Computed values

r2SCAN run on hexagonal Sm2RhGe3 (11-21) (P63/mmc) finished: workfunction = 3.80 eV
optB86b-vdW run on rhombohedral Hg2In2Te (R-3m) finished: formation energy = -0.13 eV atom⁻¹
r2SCAN+rVV10 run on tetragonal Ni6SnTeSe (I4mm) finished: formation energy = -0.20 eV atom⁻¹
r2SCAN run on tetragonal PrNiB4 (I4/mmm) finished: shear elastic modulus = 150 GPa, Young's modulus E = 356 GPa
r2SCAN run on Na2CdSnS4 (Pmn21), (120) surface finished: γ_surf = 0.25 J m⁻²
r2SCAN run on tetragonal IrGa3 (001) (P42/mnm) (remark: may be polar) finished: γ_surf = 0.93 J m⁻²
r2SCAN run on tetragonal PtSnO4 (I41md), neutral oxygen vacancy finished: total magnetic moment difference (cell with one vacancy minus perfect cell) = 0.00 Bohr magnetons
r2SCANh run on MgHg2Te3 (Cc) finished: formation energy = -0.52 eV atom⁻¹
r2SCAN+rVV10 run on NaCuHfSe3 (Pnma) finished: formation energy = -1.22 eV atom⁻¹
HSE06, as a correction to r2SCAN+rVV10 run on Li2TiSiO5 (P4/nmm), (001) surface finished: HSE06-calculated ionization energy (IE) = 6.33 eV, electron affinity (EA) from the HSE06 hybrid functional = 1.06 eV
r2SCAN run on cubic Ta3Al3C (Fd-3m) finished: formation energy = -0.46 eV atom⁻¹
r2SCAN run on triclinic Sr7PbRh8Te8O48 (P1) finished: formation energy = -1.55 eV atom⁻¹
the study of doping limits (r2SCAN, against HSE06's band edges) run on α-trizinc divanadate finished: n-type doping limit (E_CBM − E_F) = 0.73 eV, p-type Fermi-level pinning energy above the valence-band maximum = 1.44 eV, min(n-type doping limit below CBM, p-type doping limit above VBM) = 0.73 eV
the study of adsorption in HSE06 (starting from r2SCAN's structures) run on Zn3Mo2O9 (P21/m), (101) surface finished: HSE06 adsorption energy of OH = 2.37 eV
r2SCAN run on tetragonal Ag7CuMg16Ga8Te32 (110) (I-42m) finished: γ_surf = 0.33 J m⁻²
r2SCAN+rVV10 run on rhombohedral Li2BaMg2Si2 (R-3m) finished: formation energy = -0.37 eV atom⁻¹